rhombohedral LaAlO3 [R-3c], Pb atom occupying a La lattice site (Pb_La), 1 in 8
functional: GGA-PBEsol
cell length a: 5.359 angstrom
c-axis length: 13.05 angstrom
average distance from the impurity site to the 12 nearest atoms: 2.697 angstrom
relative change in volume per atom: 0.237 %

Zr3Pd2Zn7 [C2/m]
functional: r²SCAN
cell length a: 8.952 angstrom
unit cell dimension b: 5.168 angstrom
c-axis length: 8.891 angstrom

Zr4Nb2C3N3 [C2/m]
functional: r²SCAN
cell length a: 5.640 angstrom
unit cell dimension b: 9.690 angstrom
c-axis length: 5.621 angstrom

La3Co3Sb [P63/m]
functional: GGA-PBEsol
cell length a: 9.360 angstrom
c-axis length: 4.241 angstrom
mass per unit volume: 7.382 g/cm3
average nearest-neighbor distance: 2.633 angstrom
shortest nearest-neighbor distance: 2.309 angstrom

SrCa2Au [P4mm]
functional: GGA-PBEsol
cell length a: 3.751 angstrom
c-axis length: 9.497 angstrom

Hf2ZnC [Cmcm]
functional: r²SCAN
cell length a: 3.257 angstrom
unit cell dimension b: 17.09 angstrom
c-axis length: 4.493 angstrom
mass per unit volume: 11.54 g/cm3
average nearest-neighbor distance: 2.344 angstrom
shortest nearest-neighbor distance: 2.244 angstrom

Rh2CuAl8 [C2/m], Ge atom occupying an Al lattice site (Ge_Al) (13-fold site), 1 in 24
functional: r²SCAN
cell length a: 6.933 angstrom
unit cell dimension b: 13.64 angstrom
c-axis length: 4.708 angstrom
average distance from the impurity site to the 13 nearest atoms: 2.862 angstrom
relative change in volume per atom: 0.211 %

Ag3As2O8 [P-1]
functional: r²SCAN
cell length a: 4.998 angstrom
unit cell dimension b: 5.949 angstrom
c-axis length: 6.820 angstrom